Computed values

| crystal | symmetry | system | theory | remark | result |
|---|---|---|---|---|---|
| polar orthorhombic HfO2 | Pca2_1 | Al–vacancy defect pair (Al_Hf–V_O), charge +2, spin 1/2, on the O site with 4 Hf at a mean 2.18 Å, about C1 symmetry, nucleus: Hf with 6 O at 2.00 to 2.20 Å, 3.24 Å from the atom with the most spin | r²SCAN on HSE06 geometries | the electron may be partly the host's own | N↑ − N↓ in the atom's Voronoi cell -0.004 electrons |
| 4H-SiC | - | pair made of a S-for-C substitution and a vanadium-for-Si substitution, 4H polytype, charge 0, spin 3/2, on the quasi-cubic site of C and the quasi-cubic site of Si, about Cs symmetry, nucleus: V with 4 C at 2.02 to 2.49 Å and 1 S at 2.30 Å, part of the defect and with the most spin | DFT-HSE06 | - | N↑ − N↓ in the atom's Voronoi cell 2.270 electrons; s-orbital spin population in the atom's PAW sphere 0.016 electrons; PAW-sphere p spin population of the atom 0.032 electrons; d-orbital spin population in the atom's PAW sphere 2.101 electrons |